Within RPBE, a single adatom of Mo on Co(0001) with one quarter of its top-layer sites taken by Cu (remark: functionals disagree on its spin; the added element's arrangement is assumed) is found to have a shortest distance to an Co atom at the transition state of the lowest-barrier hop of 2.15 Å, a Δz from the clean surface's topmost atom, at the saddle point of the hop with the lowest activation energy of 1.70 Å, a Bader charge at the transition state of the lowest-barrier hop of 0.37 e and a magnitude of the Hirshfeld atomic spin population N↑ − N↓ of the adatom at the easiest hop's saddle point of 2.68 μ_B.